According to rev-vdW-DF2, tetragonal ordered RhGa0.25Al0.75 (P4/mmm) (remark: doubtful: it includes the strain energy of another functional's geometry) has a formation energy from the elements of -0.91 eV atom⁻¹. According to GGA-PBEsol, VW (P21/m) has a mean density of states in a window of roughly ±0.2 eV centred on EF of 0.872 states/eV per atom, an avg. Fermi velocity vF of 4.436 10⁵ m/s, a polarization-averaged intraband plasma energy of 6.963 eV, an orientation-averaged ρλ product of 6.355 10⁻¹⁶ Ω m² and a structural energy difference relative to the Cmmm form of -2.87 meV/atom. According to MS-B86bl, hexagonal AuInBi (P63mc) has a formation energy from the elements of -0.10 eV atom⁻¹. According to r²SCAN, Ni2CuAl (I-4m2) has a ρ(300 K) of 7.0 μΩ·cm. According to r2SCAN+D3(BJ), MoSi5Sn6 (P3m1) has a formation energy from the elements of 0.40 eV atom⁻¹. At the MN12-L level, IrRhAgGa (F-43m) shows a mean density of states in a window of roughly ±0.2 eV centred on EF of 0.834 states/eV per atom and an avg. Fermi velocity vF of 4.333 10⁵ m/s. At the r²SCAN level, HfNbGaC (P-3m1) shows a mean density of states in a window of roughly ±0.2 eV centred on EF of 0.287 states/eV per atom. At the r2SCAN+D3(BJ) level, trigonal TeP2O6F2 (P-3) (ε_biax = +1% in the (0001) plane) shows a lowest zone-centre optic mode frequency (negative when imaginary) of 16.30 cm⁻¹.